Simulation summary

Compound & Symmetry & System & Functional & Remark & l = 1 component of the spin population in the atom's PAW sphere [electrons] \\
\hline
α-quartz SiO$_2$ & - & native O interstitial paired with Si-site Hf, charge -1, spin 1/2, about C1 symmetry, nucleus: O with 1 Si at 1.79 Å, 1 Hf at 2.04 Å and 1 O at 2.05 Å, part of the defect and with the most spin & HSE06 & - & 0.496 \\
sapphire (Al$_2$O$_3$) & - & vacancy on the O sublattice, charge +1, spin 1/2, about C2 symmetry, nucleus: O with 4 Al at 1.84 to 1.99 Å, 1.84 Å from the atom with the most spin, mean of 2 alike & HSE06 & - & 0.009 \\
hafnon (HfSiO$_4$) & - & vacancy on the Si sublattice, charge +1, spin 3/2, about Cs symmetry, nucleus: O with 2 Hf at 2.06 to 2.12 Å and 1 O at 2.19 Å, with the most spin & HSE06 & this charge is never the stable one; a lower, rearranged state exists; the state is in doubt; the ground state is unsure & 0.697 \\
beta-Si3N4 & P63/m & interstitial C, charge 0, spin 1, about Cs symmetry, nucleus: N with 1 C at 1.40 Å, part of the defect and with the most spin & HSE06 & - & 1.032 \\
monoclinic HfO$_2$ & - & Hf-site As, charge 0, spin 1/2, about C1 symmetry, nucleus: O with 3 Hf at 2.12 to 2.19 Å, 2.46 Å from the atom with the most spin & HSE06 & this charge is never the stable one & 0.108 \\
m-ZrO$_2$ & - & Zr-site Cu, charge -2, spin 1/2, about C1 symmetry, nucleus: O with 1 Cu at 2.10 Å and 3 Zr at 2.14 to 2.26 Å, 2.1 Å from the atom with the most spin & HSE06 & - & 0.055 \\
sinoite (Si$_2$N$_2$O) & - & Si-site Fe, charge +1, spin 3/2, about C1 symmetry, nucleus: O with 1 Si at 1.64 Å and 1 Fe at 1.74 Å, 1.74 Å from the atom with the most spin & HSE06 & the ground state is unsure & 0.139 \\
β-Ga2O3 & C2/m & interstitial O, charge -1, spin 1/2, about Ci symmetry, nucleus: O with 3 Ga at 1.81 to 1.95 Å, 4.59 Å from the atom with the most spin, mean of 2 alike & HSE06 & this charge is never the stable one & 0.007 \\
anatase TiO$_2$ & No. 141 & Ti-site Cu, charge +2, spin 5/2, about Cs symmetry, nucleus: O with 3 Ti at 1.91 to 2.03 Å, 3.88 Å from the atom with the most spin, mean of 2 alike & HSE06 & a lower, rearranged state exists & 0.045 \\
ZrHfO$_4$ & No. 7 & vacancy on the O sublattice paired with O-site C, polar orthorhombic phase, Hf and Zr in alternate (001) planes, charge -1, spin 1/2, on the O site with 1 Hf and 2 Zr at a mean 2.11 Å and the O site with 2 Hf and 2 Zr at a mean 2.19 Å, about C1 symmetry, nucleus: O with 2 Zr at 2.13 to 2.18 Å and 2 Hf at 2.13 to 2.28 Å, 2.18 Å from the atom with the most spin & HSE06 & this charge is never the stable one & 0.009 \\
bixbyite In$_2$O$_3$ & No. 206 & vacancy on the In sublattice paired with In-site Ga, charge 0, spin 1/2, on the In site with 6 O at a mean 2.19 Å and the In site with 6 O at a mean 2.19 Å, about C1 symmetry, nucleus: O with 4 In at 2.17 to 2.23 Å, 3.6 Å from the atom with the most spin & HSE06 & - & 0.015 \\
ZnGaInO$_4$ & No. 10 & interstitial H atom paired with a vacancy on the Zn sublattice, Ga and Zn ordered in rows, charge 0, spin 1/2, about C1 symmetry, nucleus: O with 1 Ga at 1.89 Å and 1 Zn at 2.00 Å, with the most spin & HSE06 & this charge is never the stable one & 0.696 \\
α-quartz GeO$_2$ & No. 152 & O-site N, charge +1, spin 1, about C1 symmetry, nucleus: O with 2 Ge at 1.75 Å, 3.05 Å from the atom with the most spin & HSE06 & a lower, rearranged state exists & 0.011 \\
wurtzite AlN & - & N-site C, charge 0, spin 1/2, about Cs symmetry, nucleus: N with 4 Al at 1.89 to 1.92 Å, 3.08 Å from the atom with the most spin & HSE06 & - & 0.044 \\
B4 ZnO & - & Zn-site vanadium, charge +2, spin 1/2, about Cs symmetry, nucleus: O with 1 V at 1.80 Å and 3 Zn at 2.10 to 2.17 Å, 1.8 Å from the atom with the most spin & HSE06 & - & -0.008 \\
tetragonal TiSrO$_3$ & No. 140 & vacancy on the Ti sublattice, charge -3, spin 1/2, about C1 symmetry, nucleus: O with 2 Ti at 1.90 to 2.06 Å and 3 Sr at 2.68 to 2.83 Å, 5.12 Å from the atom with the most spin & HSE06 & this charge is never the stable one; some of the distortion may be the host's own & 0.016 \\